{"compound": "C9H9CrNO7", "space_group": "Cc", "method": "r2SCAN+rVV10", "abs(CQ) for Cr [MHz]": 13.6, "highest Cr NQR frequency [MHz]": 6.82}
{"compound": "BaSrMgAl", "space_group": "F4̄3m", "method": "DFT-r2SCAN", "mean atoms-in-molecules (AIM) charge on Ba [e]": 0.95, "mean atoms-in-molecules (AIM) charge on Sr [e]": 1.22, "mean atoms-in-molecules (AIM) charge on Mg [e]": -0.52, "mean atoms-in-molecules (AIM) charge on Al [e]": -1.66}
{"compound": "La₅SbSe₄", "space_group": "Immm", "system": "recoil-free γ-ray resonance absorption by antimony-121", "method": "r2SCAN+rVV10", "δ(Sb) relative to InSb [mm/s]": 1.13, "e²qQ for Sb [mm/s]": 0.72, "EFG Vzz (Sb) [×10²¹ V/m²]": -1.63, "EFG asymmetry (Sb)": 0.72}
{"compound": "K₂Fe₂Br₇", "space_group": "P1̄", "method": "r2SCAN+U+rVV10", "electron band mass [m_e]": 49.00}